| Formula | Case | Method | Average distance from silicon to the coordinated carboxyl oxygen [Å] | Mean Si–O(hydroxo) distance [Å] | Average Si–Ow bond distance [Å] | H-bond count with outer waters (solute as donor) | Number of hydrogen bonds donated to the solute by outer-shell water molecules |
|---|---|---|---|---|---|---|---|
| water-solvated [Si(C2HO4)(OH)3(H2O)] complex | trigonal bipyramidal, singlet, ligand bound by 1 carboxyl O, protonated at carboxyl O; ligand, in any protonation state: oxalate | B3LYP-D4/C-PCM with 12 explicit outer waters | 1.845 | 1.654 | 1.865 | 5 | 5 |